Calculated properties

Calculations on the ligand transfer F* + Ga(CH3)3 → CH3* + GaF(CH3)2, which hands CH3 to a top Hf atom (originally bonded to 5 F and 1 O) on amorphous HfO2 with 6.7 F per nm² (1.19 nm² cell) with r2SCAN+rVV10 (remark: one patch of a glass that a learned potential made; the saddle may be that of another motion; the surface is metastable, as it has a lower form) yield a r(C-Hf) at the TS, bond formed of 2.24 Å, a r(Ga-F) at the TS, bond formed of 1.79 Å, a Ga-C separation at the saddle point (bond broken in the reaction) of 2.80 Å, a F-Hf separation at the saddle point (bond broken in the reaction) of 3.50 Å and a lower bound on the barrier's imaginary frequency along the reaction coordinate at the transition state of 26 cm⁻¹.
Calculations on a vacant O site near the interface of SiO2 on the (110) surface of Si0.75Ge0.25 strained to Si (4.3 Å into the amorphous SiO2 from interface 1, at a site bonded to 2 Si) with TASK (remark: one site in one model; the same calculation in HSE06 missed its lab check) yield a defect effective U parameter centered on charge state +1 of -2.43 eV.
With r2SCAN, we obtain for an In atom (bonded to 6 O; 3.71 Å from the defect) at interstitial H (charge -1; as H on metal; nearest metals Zn at 1.6 Å, Zn at 1.7 Å, In at 2.8 Å, Zn at 2.8 Å and Zn at 3.3 Å) in amorphous indium-zinc oxide (1:2 In:Zn) (remark: such values missed their lab check, which had only other elements; a learned potential made the glass; usually not the lowest form at this charge) a C_Q(¹¹⁵In) of 199 MHz and an asymmetry η_Q of the quadrupole coupling tensor of 0.42.
With DD-PBE0 on HSE06 geometries, we obtain for substitutional iron on the zirconium site in monoclinic ZrO2 (charge -2, spin 2, about C1 symmetry, nucleus: Fe with 6 O at 2.09 to 2.34 Å, part of the defect and with the most spin) (remark: transition-metal guests' couplings missed their lab check; the orbital term is left out, and may be large) an A_iso(⁵⁷Fe) of -21.7 MHz and a ⁵⁷Fe dipolar hyperfine parameter A_dip (A∥ = A_iso + 2A_dip) of 5.75 MHz.
Calculations on the product complex of the gas-phase protolysis HfH2I2 + H2 → HfH3I + HI (singlet) with r2SCAN-D4//ωB97X-D3(BJ) (remark: not checked against measurements) yield a H_rel (298 K, separated reactants as zero) of 162.3 kJ/mol.
With r2SCAN ΔSCF on r2SCAN+rVV10 geometries, we obtain for a Cl atom (bonded to 2 Zn of the surface) of reacted MoO2Cl2 (split into ClMoO2 (on O and Zn) and Cl (on Zn)) on bare wurtzite ZnO(10-10) (coverage 0.75 per nm²) (remark: not checked against measurements; other products may be lower) a ΔBE(Cl 2p3/2) vs. Cl bonded to Mo in MoO2Cl2(g) of -2.92 eV, an initial-state term of ΔE_B(Cl 2p3/2) relative to Cl attached to Mo in MoO2Cl2 gas of -1.63 eV and a core-hole screening part of the Cl 2p3/2 CLS relative to Cl bonded to Mo in an isolated MoO2Cl2 molecule of -1.29 eV.
With r2SCAN, we obtain for substitutional beryllium on the aluminum site in PtAl2 (space group Fm-3m) a Bader charge on Be of 1.50 e, a local magnetic moment on Be of 0 μ_B, a V_rel of -5.6 Å3, a minimum Be-Pt distance of 2.50 Å and a minimum Be-Al distance of 2.92 Å.
Calculations on the fifth transition state in the aqueous cleavage of the Si-N bond of SiF2-NH in the ring SiF2NH(SiH2NH)3 (a cluster model of silicon nitride) by water (helped by H3PO4) (3 further explicit waters, etchant at 1 mol/L, associative path; at this point: 2 H transfers) with B3LYP-D4/C-PCM yield a Si–N distance to the leaving group of 1.937 Å and a magnitude of the imaginary frequency ν‡ of 454 cm⁻¹.
Calculations on H2O2* → OOH* + H* on Rh(111) already carrying 3.0 × 10¹⁴ PF3/cm² (1.01 nm² cell) with optB88-vdW//rev-vdW-DF2 (remark: the same calculation in rev-vdW-DF2 missed its lab check on clean surfaces' barriers; only an estimate, as no saddle converged; further bonds break past the saddle) yield a forward activation barrier from the adsorbed reactant of 0.50 eV.
With r2SCAN+rVV10 with HSE06 band edges, we obtain for substitutional iridium on the lead site in clausthalite (PbSe) (in the growth that favours it most, with chemical potentials relative to the elements of 0 eV for Ir and -0.71 eV for Pb) (remark: not checked against measurements) a charge-state +1 formation energy (E_F at the VB maximum) of 1.57 eV, a charge-state -3 formation energy (E_F at the VB maximum) of 4.66 eV and a formation energy for E_F in the middle of the band gap of 1.93 eV.
With r2SCAN ΔSCF, we obtain for an O atom (neighbours Ga at 1.86 Å (which has 4 O), Zn at 1.91 Å (4 O), Zn at 1.91 Å (4 O); 2.39 Å from the defect) at an O vacancy holding one H (charge +1; as H on metal; the missing O was bonded to 2 Ga and 2 Zn; nearest metals Zn at 1.9 Å, Ga at 1.9 Å, Zn at 2.4 Å, Ga at 2.4 Å and Zn at 3.4 Å) in amorphous gallium-zinc oxide (2:1 Ga:Zn) (remark: not checked against measurements; a learned potential made the glass; without the cell's charged background, about 0.2 eV higher per unit of positive charge) an O 1s chemical shift in binding energy, referenced to the average of all O sites in the defect-free film of -0.34 eV.
With rev-vdW-DF2, we obtain for the reaction SiH2Cl2* → SiH2Cl* + Cl* on Si-terminated PtSi(011) (axes b < a < c) precovered with 4.4 PF3 per nm² (1.58 nm² cell) (remark: this method missed its lab check on clean surfaces' barriers; the layer has a lower arrangement that the search missed; the surface itself rearranges; the layer rearranges into a higher form than its reference, and a lower one may exist; the search may have missed a lower arrangement of the layer) a forward activation barrier from the adsorbed reactant of 0.71 eV, an apparent activation energy relative to the gas-phase reactant of 0.46 eV and an E_TS(covered) − E_TS(clean), both relative to the gas phase of 0.39 eV.
With r2SCAN, we obtain for interstitial Si near the interface of SiO2 on Si(001) (model 3) (5.4 Å into the Si from interface 1, bonded to 4 Si at charge +2, bonded to 4 Si at charge -1) (remark: one site in one model; the defect moves or rebonds away from this site; its depth differs with its charge; the same calculation in HSE06 missed its lab check) a defect effective U parameter centered on charge state +1 of 0.00 eV and a defect effective U parameter centered on charge state 0 of 0.60 eV.
With r2SCAN, we obtain for a Ga atom (bonded to 4 O; 3.49 Å from the defect) at an O vacancy (charge 0; the missing O was bonded to 3 Ga; nearest metals Ga at 2.2 Å, Ga at 2.3 Å, Ga at 2.3 Å, Zn at 2.8 Å and Ga at 3.1 Å) in amorphous InGaZnO_x (In/Ga/Zn molar ratio 1/4/1) (remark: such values missed their lab check; a learned potential made the glass; includes a lasting rearrangement of the glass) a C_Q(⁷¹Ga) of -19.8 MHz and an asymmetry η_Q of the quadrupole coupling tensor of 0.30.
With r2SCAN, we obtain for Pd impurity in HfC (space group Fm-3m) (rich limits set by the pure elements or spontaneous vacancies, ignoring other compounds) (remark: this method missed its lab check) a Hf-rich equilibrium activation enthalpy of diffusion via V_C, with its most stable site as the zero of energy of 3.59 eV and an equilibrium E_a for C-vacancy-assisted diffusion from the ground-state site, C-rich of 5.78 eV.
With HISS, we obtain for oxygen vacancy near the a-La2O3/a-SiO2 interface (0.3 Å into the amorphous SiO2 from interface 1, at a site bonded to 2 La + 1 Si) (remark: one site in one model; not converged with the cell's size; the same calculation in HSE06 missed its lab check) a defect effective U parameter centered on charge state +1 of -0.48 eV.
With rev-vdW-DF2 with spin-orbit coupling, we obtain for a single H-WTe2 sheet lying on a polar single sheet of CuInP2S6 (√3×√3 on 1×1 cells, rotated by 30°, the polar layer strained to fit, the polar layer's dipole towards H-WTe2, which lies on its side with the Cu) (remark: not checked against measurements) an E_VBM − E_vac,above at Γ in the folded supercell BZ of -4.647 eV, a layer-projected weight of the valence band maximum (VBM) on layer 1 from the bottom of 1 %, a layer-projected weight of the valence band maximum (VBM) on layer 2 from the bottom of 99 %, an E_CBM at the supercell Γ point with the upper vacuum level set to zero of -4.135 eV, a CBM weight on layer 1 from the bottom of 90 % and a CBM weight on layer 2 from the bottom of 10 %.
With DD-PBE0 on HSE06 geometries, we obtain for substitutional zinc on the aluminum site neighboring substitutional zinc on the aluminum site in corundum (Al2O3) (charge 0, spin 1, about Ci symmetry, nucleus: O with 2 Al at 1.85 to 1.94 Å and 2 Zn at 1.98 to 2.16 Å, with the most spin, mean of 2 alike) (remark: HSE06, which gave the structure, may spread the hole too far) an isotropic hyperfine interaction with the oxygen-17 nucleus of -24.1 MHz, an axial component of the ¹⁷O hyperfine tensor, (A∥ − A_iso)/2 of -54.1 MHz, a ¹⁷O quadrupolar coupling constant C_Q of -12.5 MHz and an integrated spin magnetization in the atom's Voronoi volume of 0.684 electrons.
With rev-vdW-DF2//r2SCAN+rVV10, we obtain for the reaction O-Y(C5H5)2* + O3 → O-Y(C5H5)(C5H5O3)* (oxidant's insertion; following O-H* + YCp3 → O-Y(C5H5)2* + CpH; the grafted Y is bonded to one O and one OH of the surface) on α-cristobalite SiO2(101) terminated by 4.9 non-geminal single silanol groups per nm² (1.63 nm² cell) (remark: not checked against measurements) an adsorption energy prior to reaction, negative for binding of -0.61 eV and a product energy referenced to the separated reactants of -0.96 eV.
With r2SCAN on r2SCAN+rVV10 geometries, we obtain for reacted WF6 (split into F5W (on Ga and O) and F (on Ga)) on bare (010)-oriented β-Ga2O3 surface (coverage 0.73 per nm²) (remark: the surface is metastable, as it has a lower form; other products may be lower) an adsorption-induced vacuum level shift ΔE_vac (relative to the surface without adsorbate) of 0.84 eV.
With LAK on r2SCAN geometries, we obtain for a Zn atom (bonded to 4 O at 1.93 to 1.99 Å) in amorphous Ga-Zn oxide (Ga:Zn = 1:2) (defect-free, quenched sample 3) (remark: such values missed their lab check; a learned potential made the glass) a C_Q(⁶⁷Zn) of -16.6 MHz.
With HSE06 on r2SCAN geometries, we obtain for an O atom (bonded to 1 Ga and 2 Zn; 2.47 Å from the defect) at interstitial H (charge -1; as H on metal; nearest metals Ga at 1.6 Å, Zn at 2.0 Å, Ga at 3.1 Å, Zn at 3.1 Å and Zn at 3.2 Å) in amorphous gallium-zinc oxide (5:1 Ga:Zn) (remark: such values missed their lab check; a learned potential made the glass; usually not the lowest form at this charge; includes a lasting rearrangement of the glass) an oxygen-17 quadrupolar coupling C_Q of 5.54 MHz.
With rev-vdW-DF2, we obtain for the band of the bend of NH bonded to two Mo and N (the lower in wavenumber of 2 such; one mode per cell) at the reacting site after the step N2H4 → NHNH2* + H* (N2H4 dissociates at a bond to H) on clean Mo(110) surface (1.1 nm² cell) (remark: not checked against measurements; the product may have lower forms) an IR intensity per cell with the field normal to the surface of 0.3 km/mol.
Calculations on Al on Si's site next to F on C's site in 4H-SiC (space group P63mc) (4H polytype, charge +1, spin 1/2, on the hexagonal site of Si and the quasi-cubic site of C, about Cs symmetry, nucleus: C with 4 Si at 1.83 to 1.90 Å, 1.83 Å from the atom with the most spin, mean of 2 alike) with r2SCAN on HSE06 geometries (remark: this charge is never the stable one; in a test radical the isotropic part was over 25% off the all-electron value) yield an A_iso(¹³C) of 10.1 MHz and a dipolar part of the ¹³C hyperfine interaction, (A∥ − A_iso)/2 of 2.60 MHz.
With PBEsol on HSE06 geometries, we obtain for substitutional oxygen on the nitrogen site neighboring substitutional oxygen on the nitrogen site in wurtzite AlN (space group P63mc) (charge -1, spin 1/2, about C1 symmetry, nucleus: O with 3 Al at 1.79 to 1.85 Å, part of the defect, 3.8 Å from the atom with the most spin) (remark: this charge is never the stable one) a ¹⁷O quadrupolar coupling constant C_Q of 2.79 MHz and an integrated spin magnetization in the atom's Voronoi volume of 0.004 electrons.
Calculations on Pd impurity in ZrSi2 (space group Cmcm) (rich limits set by the pure elements or spontaneous vacancies, ignoring other compounds) with PBEsol on r2SCAN geometries (remark: not checked against measurements) yield an equilibrium interstitial diffusion activation energy Q in the Zr-rich limit, measured from its lowest-energy site of 3.92 eV and an equilibrium interstitial diffusion activation energy Q in the Si-rich limit, measured from its lowest-energy site of 2.78 eV.
Calculations on substitutional lithium on the zinc site neighboring substitutional nitrogen on the oxygen site in InGaZnO4 (space group P2/m) (with its cations ordered, on the O site with 2 Ga + 2 Zn neighbours at a mean 2.03 Å, net spin 2 μB at charge +2 and 1 μB at charge +1, in a metastable form at charge +1) with DD-r2SCAN (remark: one charge is never the lowest (negative U); such values missed their lab check) yield a vertical transition energy for radiative electron capture, initial charge state +2 of 0.65 eV, an E_abs for electron photoemission to the conduction band from q = +1 (vertical) of 3.80 eV, a vertical PL energy, valence band hole captured by the defect at q = +1 of 0.29 eV and an optical ionization energy (vertical) for hole detrapping from charge +2 of 3.44 eV.
Calculations on a Ga atom (bonded to 5 O; 3.21 Å from the defect) at interstitial H (charge -1; as H on metal; nearest metals In at 1.9 Å, In at 2.0 Å, Ga at 3.2 Å, Ga at 3.2 Å and In at 3.5 Å) in amorphous indium-gallium oxide (1:2 In:Ga) with r2SCAN (remark: such values missed their lab check; a learned potential made the glass; usually not the lowest form at this charge; includes a lasting rearrangement of the glass) yield a C_Q(⁷¹Ga) of 9.3 MHz and an asymmetry η_Q of the quadrupole coupling tensor of 0.62.
Calculations on the reaction Si-O + NH3 → Si-NH2 + H-O of one molecule with one Si-O bond in amorphous CaMgSi2O6 (at one 1.7 Å bond picked for a low transition state, with the attacked Si bonded to 5 O, and the leaving O to 2 Si at an angle of 126° to the bond) with r2SCAN on r2SCAN+rVV10 geometries (remark: the same calculation in r2SCAN+rVV10 missed its lab check on reaction energies; a learned potential made the glass; other bonds change too; the search is unsure in glasses with a metal) yield a ΔE_rxn (vs. free molecule + empty glass, negative = favourable) of 0.18 eV.
Calculations on thermal ALD of Ti5Si3 on Si/Ti-terminated Ti5Si3(0001) from TiCpCl3, then SiH2Cl2 (doses: 10 Pa for 2 s then 100 Pa for 10 s, with 5 s purges) with a mean-field microkinetic model on RPBE//rev-vdW-DF2 (worse than guessing on published processes) (remark: this model missed its lab check; the model has no sink for the precursor's carbon, so any that stays limits growth; some by-products' volatility is assumed; etching; that may be false, as this functional puts deposition too far uphill; the amount may depend on the film's assumed reach) yield a net Si gain per ALD cycle at a substrate temperature of 200 °C of -5.6 atoms/nm², a net Ti gain per ALD cycle at a substrate temperature of 200 °C of -9.4 atoms/nm², a net Si gain per ALD cycle at a substrate temperature of 300 °C of -5.6 atoms/nm², a net Ti gain per ALD cycle at a substrate temperature of 300 °C of -9.4 atoms/nm², a net Si gain per ALD cycle at a substrate temperature of 400 °C of -5.6 atoms/nm² and a net Ti gain per ALD cycle at a substrate temperature of 400 °C of -9.4 atoms/nm².
With ωB97M-V/SMD//B3LYP-D4, we obtain for the oxidation of the Ge–Si bond in SiGe (modeled by the cluster Ge(SiH3)3-SiH3) by H2O2 combined with HCl in aqueous solution (3 further explicit waters, etchant at 1 mol/L, its parts already together, one-step oxidation) (remark: this method missed its lab check) a Gibbs free energy of association of the separated reactants into the reactant complex at 25 °C of 32.0 kJ/mol, a Gibbs energy of the transition state relative to the separated reactants (Ge-O forms, Si-O forms, Ge-Si breaks, O-O breaks and H transfer, 25 °C) of 137.1 kJ/mol and a Gibbs free energy of the product complex relative to the separated reactants at 25 °C of -413.6 kJ/mol.
With HSE06, we obtain for substitutional nitrogen on the oxygen site neighboring substitutional nitrogen on the oxygen site in rutile GeO2 (space group P42/mnm) (charge -1, spin 1/2, about C1 symmetry, nucleus: N with 3 Ge at 1.82 to 1.83 Å, part of the defect, 2.7 Å from the atom with the most spin) an isotropic hyperfine parameter A_iso of ¹⁴N of 8.79 MHz, a ¹⁴N dipolar HFCC A_dip (A∥ = A_iso + 2A_dip) of 4.76 MHz, a C_Q(¹⁴N) of -3.83 MHz, an asymmetry of the EFG tensor of 0.06, an integrated spin magnetization in the atom's Voronoi volume of 0.085 electrons and a N_s↑ − N_s↓ in the atom's PAW sphere of 0.004 electrons.